crystal & space group & system & theory & remark & result \\
\hline
Ge & Fd-3m, cubic & ordered C-for-Ge substitution (1 per 16 Ge sites), charge-neutral Ge$_{15}$C cell with F-43m symmetry, sheared on the (111) plane in the [11-2] direction, remaining stresses relaxed to zero & RPBE & - & true shear stress (at 21% shear strain) 4.58 GPa; true shear stress (at 24.5% shear strain) 4.65 GPa; true shear stress (at 26.2% shear strain) 4.59 GPa; true shear stress (at 28% shear strain) 4.46 GPa \\
Pd$_{2}$Al$_{3}$ & P-3m1, trigonal & D5₁₃, shear plane (0001), shear direction [-12-10], other five stress components held at zero & RPBE & the indices depend on the axes' setting, which may be turned 180° about c from the usual one & true shear stress (at 16.9% shear strain) 7.99 GPa; true shear stress (at 17.5% shear strain) 7.98 GPa; true shear stress (at 17.9% shear strain) 7.90 GPa; true shear stress (at 18.4% shear strain) 7.44 GPa; true shear stress (at 19.2% shear strain) 2.23 GPa; true shear stress (at 21% shear strain) 1.89 GPa \\
RuSi & Pm-3m, cubic & under (110)[1-10] shear, all other stress components relaxed & GGA-PBEsol & past the first instability in r2SCAN & true shear stress (at 12.2% shear strain) 19.7 GPa; true shear stress (at 14% shear strain) 20.4 GPa; true shear stress (at 15% shear strain) 20.3 GPa; true shear stress (at 17.5% shear strain) 19.8 GPa \\
InP & F-43m, cubic & ordered Si-for-P substitution (1 per 8 P sites), charge-neutral In$_{8}$P$_{7}$Si cell with F-43m symmetry, sheared on the (111) plane in the [11-2] direction, remaining stresses relaxed to zero & RPBE & - & true shear stress (at 42% shear strain) 3.95 GPa \\
TaN & P-62m, hexagonal & ε polymorph, slip plane (11-20), shear direction [0001], all other stresses zero & r²SCAN & - & true shear stress (at 1.4% shear strain) 2.85 GPa; true shear stress (at 3.5% shear strain) 7.07 GPa; true shear stress (at 7% shear strain) 13.8 GPa; true shear stress (at 10.5% shear strain) 19.7 GPa; true shear stress (at 14% shear strain) 24.3 GPa; true shear stress (at 17.5% shear strain) 26.4 GPa \\
NiAl & Pm-3m, cubic & under (112)[11-1] shear, all other stress components relaxed & r²SCAN & past the first instability in r2SCAN & true shear stress (at 14% shear strain) 10.2 GPa; true shear stress (at 17.5% shear strain) 12.9 GPa; true shear stress (at 21% shear strain) 15.4 GPa; true shear stress (at 24.5% shear strain) 17.2 GPa; true shear stress (at 28% shear strain) 18.1 GPa; true shear stress (at 31.5% shear strain) 18.2 GPa \\
Mo$_{3}$Si & Pm-3n, cubic & Cr$_{3}$Si prototype, fully relaxed shear in the (001)[110] slip system & RPBE & - & true shear stress (at 21% shear strain) 18.4 GPa; true shear stress (at 24.5% shear strain) 19.7 GPa; true shear stress (at 28% shear strain) 20.2 GPa; true shear stress (at 31.5% shear strain) 19.5 GPa \\
SnS$_{2}$ & P-3m1, trigonal & 1T, (0001)[-1100] shear, other stresses relaxed & optB88-vdW & the indices depend on the axes' setting, which may be turned 180° about c from the usual one & true shear stress (at 17.5% shear strain) 0.86 GPa \\
Ag & Fm-3m, cubic & under (111)[-1-12] shear, all other stress components relaxed & r²SCAN & - & true shear stress (at 1.4% shear strain) 0.27 GPa; true shear stress (at 3.5% shear strain) 0.75 GPa; true shear stress (at 7% shear strain) 1.70 GPa; true shear stress (at 10.5% shear strain) 2.68 GPa \\
RuO$_{2}$ & P4$_{2}$/mnm, tetragonal & rutile-type lattice, shear plane (001), shear direction [010], with relaxation of all other stresses & RPBE & - & true shear stress (at 21% shear strain) 22.2 GPa; true shear stress (at 24.5% shear strain) 25.3 GPa; true shear stress (at 28% shear strain) 28.3 GPa; true shear stress (at 31.5% shear strain) 30.9 GPa; true shear stress (at 35% shear strain) 32.5 GPa; true shear stress (at 36% shear strain) 32.6 GPa \\
Al$_{3}$Sc & Pm-3m, cubic & Cu₃Au-type, simple shear on the (110) plane in the [001] direction, other stress components relaxed & RPBE & past the first instability in r2SCAN & true shear stress (at 24.5% shear strain) 12.5 GPa; true shear stress (at 28% shear strain) 13.4 GPa; true shear stress (at 31.5% shear strain) 14.2 GPa; true shear stress (at 35% shear strain) 14.7 GPa; true shear stress (at 38.5% shear strain) 14.5 GPa \\
ZrC & Fm-3m, cubic & under (110)[1-10] shear, all other stress components relaxed & GGA-PBEsol & - & true shear stress (at 1.4% shear strain) 2.70 GPa; true shear stress (at 3.5% shear strain) 6.72 GPa; true shear stress (at 7% shear strain) 13.2 GPa; true shear stress (at 10.5% shear strain) 19.0 GPa \\